First-principles data

Calculations on ZnHfO3 (R3c, No. 161) with HSE (remark: doubtful) yield a hole mass (harmonic mean over directions) of 2.527 m_e. With r²SCAN, we obtain for ScAlO3 (Pm-3m) a hole mass (harmonic mean over directions) of 0.657 m_e. With GLLB-SC, we obtain for Ba2SrMgSe2S2 (Pm) (1 + 1 superlattice) a hole mass (harmonic mean over directions) of 0.633 m_e. Calculations on LaBrClI (P-1) (2 + 2 superlattice) with revTPSS yield a hole mass (harmonic mean over directions) of 1.261 m_e. Calculations on Ba2CPNIBr (Cm, No. 8) (1 + 1 superlattice) with TASK yield a hole mass (harmonic mean over directions) of 2.086 m_e and a median energy of the optical transitions of 8.552 eV. Calculations on KNaTe (P4/nmm, No. 129) with mBJ+SOC (remark: doubtful) yield a hole mass (harmonic mean over directions) of 1.116 m_e. With rev-vdW-DF2, we obtain for ordered Sn0.5Ge0.5Se0.25S0.25Te0.5 (Pm, No. 6) a hole mass (harmonic mean over directions) of 0.225 m_e. With r²SCAN, we obtain for PbHfO3 (Amm2, No. 38) a hole mass (harmonic mean over directions) of 0.590 m_e. With r²SCAN, we obtain for ordered SnSbO2I0.5Cl0.5 (Amm2, No. 38) a hole mass (harmonic mean over directions) of 2.906 m_e. With r2SCAN+D3(BJ), we obtain for CdHgC2N4 (R-3m) (1 + 1 superlattice) (remark: doubtful) a hole mass (harmonic mean over directions) of 0.670 m_e. With GGA-PBEsol, we obtain for TlRbLi2TeSe (Pm) (2 + 2 superlattice) (remark: doubtful) a hole mass (harmonic mean over directions) of 0.559 m_e. With WC, we obtain for ordered Na0.5Li0.5TaO3 (R3, No. 146) (1 + 1 superlattice) a hole mass (harmonic mean over directions) of 2.546 m_e.